* spinel magnesium cobaltite: r2SCAN meta-GGA density 5.19 g/cm³, energy above competing phases -38 meV/atom, cohesive energy 5.06 eV/atom